## Si(100)-(2×1), with one H on each dimer atom, one impact of a neutral 25 eV Kr atom, incident along the normal, aimed at a point 0.1 Å from the highest Si atom, on a line that passes 0.58 Å from H 1.4 Å above the top and 0.10 Å from Si at the top, slab at 0 K
PBEsol on r2SCAN geometries results
remark: not checked against measurements; not converged with the k-mesh; one trajectory, not a mean
lasting energy change (of the relaxed slab and whatever left it, at rest, over the untouched slab and the free projectile): 6.89 eV

## bare Ru(0001) surface, one impact of a neutral 5 eV Cl atom, incident along the normal, aimed at a point 0.1 Å from the highest Ru atom, on a line that passes 0.10 Å from Ru at the top and 1.48 Å from Ru 2.0 Å below the top, slab at 0 K
RPBE on r2SCAN geometries results
remark: not checked against measurements; one trajectory, not a mean
lasting energy change (of the relaxed slab holding the Cl and whatever left it, at rest, over the untouched slab and the free projectile): -3.33 eV